{"compound": "HfZrSn2Se8", "system": "sheet", "method": "rSCAN", "work function φ [eV]": 6.04}
{"compound": "GeSe (germanium selenide)", "system": "two-dimensional crystal, ε = +4.8% along the shortest lattice translation, zero transverse strain", "method": "PBEsol", "average nearest-neighbor distance [Å]": 2.491, "geometric thickness (center to center of the outermost atoms) [Å]": 2.613, "minimum distance from Ge to its nearest neighbors [Å]": 2.491, "longest Ge–neighbour distance in the first coordination sphere [Å]": 2.717}
{"compound": "Cs2CuBiCl6", "space_group": "P4/mmm", "method": "MACE-MPA-0 (machine-learned potential)", "mean atomic volume [Å³/atom]": 32.1}
{"compound": "Sc3BiO6", "space_group": "R3", "method": "PBEsol", "remark": "doubtful: it includes the strain energy of another functional's geometry", "formation energy from the elements [eV atom⁻¹]": -3.02}